Computed values

1. spinel CuAl5S8: r2SCAN bulk modulus B0 98 GPa
2. SnSb4Te7 [P-3m1]: r2SCAN+rVV10 bulk modulus B0 33 GPa